Computed values

Crystal & Space group & Case & Theory & Remark & Electron band mass [mₑ] \\
\hline
chalcopyrite CuAlTe$_2$ & - & - & hybrid DFT (HSE06) & - & 0.14 \\
Mg$_6$TiO$_8$ & Fm$\bar{3}$m & - & DFT-PBEsol & doubtful & 2.74 \\
cubic perovskite SrSiO$_3$ & - & - & DFT (LDA) & - & 0.33 \\
SrIn$_2$O$_4$ & Ama2 & (001)-plane biaxial strain: +1.5%, cell clamped out of plane & r2SCAN-L & - & 0.32 \\
C$_2$Cl$_4$N$_3$P & Cmcm & - & r2SCAN+D4 & - & 4.52 \\
Sc$_2$AlN$_3$ & Cmc2$_1$ & - & DFT-PBEsol & - & 0.48 \\
Sn2BiScSe2S3 & Cm & +3.6% biaxial strain in the (001) plane, other dimensions held & DFT-PBEsol & doubtful & 0.25 \\
Ag$_4$Hf$_2$Se$_5$S & Pm & - & DFT-PBEsol & - & 0.45 \\